Simulation summary

DD-r²SCANH with spin-orbit coupling run on KVMoO6 (Cm) finished: DD-r2SCANH minimum direct gap minus fundamental gap = 0.25 eV
DD-r²SCANH with spin-orbit coupling run on tetragonal InOBr (I4/m, #87) finished: DD-r2SCANH minimum direct gap minus fundamental gap = 0.00 eV
DD-r²SCANH with spin-orbit coupling run on triclinic MoMgO4 (P-1, #2) finished: DD-r2SCANH minimum direct gap minus fundamental gap = 0.09 eV
DD-r²SCANH with spin-orbit coupling run on trigonal LaSbSiO6 (P312, #149) finished: DD-r2SCANH minimum direct gap minus fundamental gap = 0.16 eV
DD-r²SCANH with spin-orbit coupling run on trigonal AgThNaAs2 (P-3m1, #164) finished: DD-r2SCANH minimum direct gap minus fundamental gap = 0.44 eV
DD-r²SCANH with spin-orbit coupling run on rhombohedral ordered Mg0.8Hg0.2S (R3m, #160) finished: DD-r2SCANH minimum direct gap minus fundamental gap = 0.00 eV
DD-r²SCANH run on tetragonal VOF3 (I4_1/a, #88) finished: DD-r2SCANH minimum direct gap minus fundamental gap = 0.00 eV
DD-r²SCANH with spin-orbit coupling run on triclinic Al2Ge2O7 (P-1, #2) finished: DD-r2SCANH minimum direct gap minus fundamental gap = 0.02 eV